With DFT-r2SCAN, we obtain for a neutral Zn-on-Sr antisite (7-fold site) in Sr3Zn3Al in P-1 (28-atom cell) a mean radial shift ⟨Δr⟩ of the defect's first neighbours (negative if inward) of 0.022 Å and a largest host-atom relaxation distance of 1.807 Å. With DFT-PBEsol, we obtain for the neutral F vacancy (site 2 of 6) in CsSnGaF6 in P1 (27-atom cell) a mean radial shift ⟨Δr⟩ of the defect's first neighbours (negative if inward) of -0.141 Å and a largest host-atom relaxation distance of 0.278 Å. With DFT-r2SCAN, we obtain for a neutral Al-on-Ga antisite (site 2 of 6) in Ga6AlN3P4 in R3m (42-atom cell) a mean radial shift ⟨Δr⟩ of the defect's first neighbours (negative if inward) of 0.004 Å and a largest host-atom relaxation distance of 0.013 Å. With DFT-r2SCAN, we obtain for a neutral Fe-on-Al antisite (site 2 of 2) in LaFeAl2O6 in R3 (40-atom cell) (remark: not the ground state) a mean radial shift ⟨Δr⟩ of the defect's first neighbours (negative if inward) of 0.076 Å and a largest host-atom relaxation distance of 0.099 Å. Calculations on a neutral As vacancy (site 3 of 5) in In2Ga5P2As5 in Imm2 (28-atom cell) with DFT-r2SCAN yield a mean radial shift ⟨Δr⟩ of the defect's first neighbours (negative if inward) of -0.210 Å and a largest host-atom relaxation distance of 0.455 Å. Calculations on the neutral Sn vacancy in SnSb11 in P3m1 (48-atom cell) with DFT-r2SCAN yield a mean radial shift ⟨Δr⟩ of the defect's first neighbours (negative if inward) of -0.007 Å and a largest host-atom relaxation distance of 0.457 Å. With DFT-r2SCAN, we obtain for a neutral Sr vacancy in SrAl2S4 in Cccm (28-atom cell) a mean radial shift ⟨Δr⟩ of the defect's first neighbours (negative if inward) of 0.012 Å and a largest host-atom relaxation distance of 0.065 Å. With DFT-r2SCAN, we obtain for the neutral Te vacancy in PtGeTe in Pca2_1 (24-atom cell) a mean radial shift ⟨Δr⟩ of the defect's first neighbours (negative if inward) of 0.086 Å and a largest host-atom relaxation distance of 0.211 Å. Calculations on a neutral In-on-Ru antisite (next to 6 In and 3 La) in LaRuIn in P31m (27-atom cell) with DFT-r2SCAN yield a mean radial shift ⟨Δr⟩ of the defect's first neighbours (negative if inward) of 0.111 Å and a largest host-atom relaxation distance of 0.344 Å. Calculations on the neutral O vacancy (site 3 of 3) in AgInSe2O8 in C2/m (36-atom cell) with DFT-HSE06 yield a mean radial shift ⟨Δr⟩ of the defect's first neighbours (negative if inward) of -0.167 Å and a largest host-atom relaxation distance of 0.550 Å. With DFT-r2SCAN, we obtain for a neutral Ir-on-Co antisite (next to 12 Co) in IrCo7 in Fm-3m (32-atom cell) a mean radial shift ⟨Δr⟩ of the defect's first neighbours (negative if inward) of 0.039 Å and a largest host-atom relaxation distance of 0.039 Å. With r²SCAN+rVV10, we obtain for the neutral Se vacancy (site 3 of 5) in Hf3Sn2S5Se5 in P3m1 (45-atom cell) a mean radial shift ⟨Δr⟩ of the defect's first neighbours (negative if inward) of 0.357 Å and a largest host-atom relaxation distance of 0.377 Å.